First-principles data

r2SCAN+rVV10 gives the reaction La* + NH3(g) → La(NH3)* at a top La atom (originally bonded to 8 Cl) on (10-10) LaCl₃ (periodic surface cell, 1.96 nm² in area) (remark: not checked against measurements) a ΔE_uptake of the ligand of -1.23 eV.
rev-vdW-DF2//r2SCAN+rVV10 predicts that the reaction SrH* + F* + SiH4(g) → SrH2* + SiH3F(g) at a top Sr atom (originally bonded to 7 F) on (111) SrF₂ (periodic surface cell, 1.29 nm² in area) (remark: not checked against measurements) has a ΔE_uptake of the ligand of 1.35 eV.
RPBE//r2SCAN+rVV10 predicts that the reaction GaCl2* + F* + HCl(g) → GaCl3* + HF(g) at a top Ga atom (originally bonded to 6 F) on six-coordinated surface site of GaF₃(01-12) (periodic surface cell, 2.01 nm² in area) (remark: not checked against measurements; a state may be metastable) has a ΔE_uptake of the ligand of 0.66 eV.
HSE06-D3(BJ)//r2SCAN+rVV10 predicts that the reaction Sn* + F* + Hhfac(g) → Sn(hfac)* + HF(g) at a top Sn atom (originally bonded to 5 O and 1 F) on fluorinated rutile SnO₂ (110) facet with 9.3 × 10¹⁴ F atoms/cm² (periodic surface cell, 1.29 nm² in area) (remark: not checked against measurements; sensitive to the slab's thickness) has a ΔE_uptake of the ligand of 0.39 eV.
RPBE//r2SCAN+rVV10 gives the reaction Zn(acac)* + F* + Hacac(g) → Zn(acac)2* + HF(g) at a top Zn atom (originally bonded to 5 F) on ZnF2(110) (1.65 nm² cell) (remark: not checked against measurements; a state may be metastable; crowded by its periodic images) a ΔE_uptake of the ligand of 1.82 eV.
RPBE//r2SCAN+rVV10 gives the reaction Sn(acac)* + F* + Hacac(g) → Sn(acac)2* + HF(g) at a top Sn atom (originally bonded to 6 F) on (001) SnF₄ (periodic surface cell, 1.65 nm² in area) (remark: not checked against measurements) a ΔE_uptake of the ligand of 0.22 eV.
RPBE//r2SCAN+rVV10 predicts that the reaction Ni* + CO(g) → Ni(CO)* at a top Ni atom (originally bonded to 5 Cl) on (10-14) NiCl₂ (periodic surface cell, 1.44 nm² in area) (remark: not checked against measurements) has a ΔE_uptake of the ligand of -0.38 eV.
HSE06-D3(BJ)//r2SCAN+rVV10 predicts that the reaction Al(acac)* + F* + Sn(acac)2(g) → Al(acac)2* + SnF(acac)(g) at a top Al atom (originally bonded to 5 F) on α-AlF3(11-20) (1.39 nm² cell) (remark: not checked against measurements; a state may be metastable) has a ΔE_uptake of the ligand of -0.57 eV.
HSE06-D3(BJ)//r2SCAN+rVV10 gives the reaction HfCl* + F* + HCl(g) → HfCl2* + HF(g) at a top Hf atom (originally bonded to 5 F and 1 O) on amorphous HfO2 with 6.7 F per nm² (1.19 nm² cell) (remark: not checked against measurements; a state may be metastable; one patch of a glass that a learned potential made; the surface is metastable, as it has a lower form) a ΔE_uptake of the ligand of 0.14 eV.
RPBE//r2SCAN+rVV10 gives the reaction Co(OCH3)* + Cl* + CH3OH(g) → Co(OCH3)2* + HCl(g) at a top Co atom (originally bonded to 5 Cl) on CoCl2(10-14) (1.49 nm² cell) (remark: not checked against measurements) a ΔE_uptake of the ligand of 0.47 eV.
HSE06-D3(BJ)//r2SCAN+rVV10 predicts that the reaction Mg(acac)* + Hacac(g) → Mg(acac)2* + H* (on O) at a top Mg atom (originally bonded to 5 O) on (100)-oriented MgO with a clean surface (periodic surface cell, 1.41 nm² in area) (remark: not checked against measurements; a state may be metastable; crowded by its periodic images) has a ΔE_uptake of the ligand of -1.36 eV.
r2SCAN+rVV10 gives the reaction Zr(HCOO)2* + HCOOH(g) → Zr(HCOO)3* + H* (on O) at a top Zr atom (originally bonded to 6 O) on bare (-111) surface of monoclinic ZrO₂ (periodic surface cell, 1.33 nm² in area) (remark: not checked against measurements; a state may be metastable) a ΔE_uptake of the ligand of -1.75 eV.